Computed values

gaseous Co(CO)3(NO); ωB97M(2)//PBE0-D3(BJ); energy of the triplet relative to the broken-symmetry singlet: 185.9 kJ/mol